Simulation summary

Calculations on the aqueous cleavage of the Si-F bond of Si(SiH3)3-F (a cluster model of silicon after a halogen's etch) by acid hydrolysis with H3O⁺ (1 further explicit water, etchant at 1 mol/L, direct path with no adduct) with PBE0-D3(BJ)/SMD//B3LYP-D4 (remark: this method missed its lab check; no saddle was found, so a constrained structure stands in for it; with so few waters the separated reactants lie too high, so the etchant seems too reactive) yield a G(TS) − G(separated reactants) at 25 °C for forming Si-O, breaking Si-F and transferring H of 106.7 kJ mol⁻¹.